| Compound | Space group | Case | Theory | Remark | Result |
|---|---|---|---|---|---|
| hydroxyl-terminated monoclinic HfO2(-111) with 2.3 terminal and 2.3 bridged OH per nm² | - | band of the symmetric C-H stretch of CH3 bonded to Al (one mode per cell) at the reacting site after the step O-H* + AlMe3 → O-AlMe2* + CH4, cell area 1.3 nm² | r²SCAN+rVV10 | such values missed their lab check in r2SCAN+rVV10; the product may have lower forms | harmonic vibrational wavenumber ν̃ 2991 cm⁻¹; ν_anh (Morse estimate) 2863 cm⁻¹; harmonic wavenumber with deuterium substituted for hydrogen 2150 cm⁻¹ |
| α-cristobalite SiO2(101) with 4.9 single silanols per nm² | - | band of the skeletal bend at N bonded to two C and Hf (mixed with the Hf-N stretch of N bonded to two C and Hf; one mode per cell) at the reacting site after the step Hf-O-H* + Hf(NMe2)4 → Hf-O-Hf(NMe2)3* + HNMe2 (earlier: HfCl4 binds at O-H and loses Cl as HCl, then H2O replaces the grafted group's Cl with OH, releasing HCl (three times)), 1.6 nm² cell | rev-vdW-DF2 | such values missed their lab check in r2SCAN+rVV10; the product may have lower forms | harmonic vibrational wavenumber ν̃ 471 cm⁻¹ |
| Ru(0001) surface with a (2×2) overlayer of O in hcp hollows at 0.25 ML coverage | - | band of the up-and-down vibration of H bonded to three Ru (one mode per cell) at the reacting site after the step Pt(MeCp)Me3 → C9H15Pt* + H* (Pt(MeCp)Me3 dissociates at a C-H bond of the ring's methyl), cell area 1.0 nm² | r²SCAN+rVV10 | such values missed their lab check in r2SCAN+rVV10; the product may have lower forms | harmonic vibrational wavenumber ν̃ 1216 cm⁻¹; harmonic wavenumber with deuterium substituted for hydrogen 864 cm⁻¹ |
| Si(110) covered with hydrogen except at the reacting site | - | band of the wag of GeH2 bonded to Ge and Si (mixed with the bend of SiH bonded to three Si; one mode per cell) at the reacting site after the step Ge2H6(g) → Ge2H5* + H* (at two bonded surface atoms (bare Si and bare Si)), cell area 1.3 nm² | rev-vdW-DF2 | the product may have lower forms | harmonic vibrational wavenumber ν̃ 599 cm⁻¹ |
| wurtzite GaN | P63mc, #186 | defect pair of substitutional Ca on the Ga site and interstitial Be (Ca_Ga–Be_i), charge +1, C1 but nearly Cs symmetry, local vibrational mode: the highest of 9 found about its light atoms, mainly a stretch of N-Be | RPBE at r²SCAN's lattice | further local modes may be missing | ω_harm 985 cm⁻¹ |
| bare Mo(110) | - | band of the scissor of CH2 bonded to C and three Mo (one mode per cell) at the reacting site after the step ZnEt2 → ZnEt* + Et*, 1.1 nm² cell | r²SCAN+rVV10 | such values missed their lab check in r2SCAN+rVV10; the product may have lower forms | harmonic vibrational wavenumber ν̃ 1313 cm⁻¹; harmonic wavenumber with deuterium substituted for hydrogen 992 cm⁻¹ |